AuGaS2 (Cc, monoclinic), at 300 K | r²SCAN | phonon frequency at 50% of cumulative κ_lat (grain size 100 nm) 36 cm^-1 | phonon frequency at 90% of cumulative κ_lat (grain size 100 nm) 121 cm^-1
Na2SnO3 (sodium stannate) (C2/c, monoclinic), at 300 K | r²SCAN | phonon frequency at 50% of cumulative κ_lat (grain size 100 nm) 89 cm^-1 | phonon frequency at 90% of cumulative κ_lat (grain size 100 nm) 228 cm^-1
In2Se2S (C2/m, monoclinic), at 300 K | r2SCAN+rVV10 | phonon frequency at 50% of cumulative κ_lat (grain size 100 nm) 40 cm^-1 | phonon frequency at 90% of cumulative κ_lat (grain size 100 nm) 95 cm^-1
Sr6CaSn(BO3)6 (R-3, rhombohedral), at 300 K | r²SCAN | phonon frequency at 50% of cumulative κ_lat (grain size 100 nm) 53 cm^-1 | phonon frequency at 90% of cumulative κ_lat (grain size 100 nm) 194 cm^-1
Ca2OTe (P4/nmm), at 600 K | r²SCAN | phonon frequency at 50% of cumulative κ_lat (grain size 100 nm) 72 cm^-1 | phonon frequency at 90% of cumulative κ_lat (grain size 100 nm) 273 cm^-1
ScNbPd2Sn2 (Pmn21), at 300 K | r²SCAN | phonon frequency at 50% of cumulative κ_lat (grain size 100 nm) 69 cm^-1 | phonon frequency at 90% of cumulative κ_lat (grain size 100 nm) 120 cm^-1
Na4GeO4 (P-1), at 600 K | r²SCAN | phonon frequency at 50% of cumulative κ_lat (grain size 100 nm) 69 cm^-1 | phonon frequency at 90% of cumulative κ_lat (grain size 100 nm) 195 cm^-1
CsGdSiS4 (P212121), at 600 K | r2SCAN+rVV10 | phonon frequency at 50% of cumulative κ_lat (grain size 100 nm) 41 cm^-1 | phonon frequency at 90% of cumulative κ_lat (grain size 100 nm) 157 cm^-1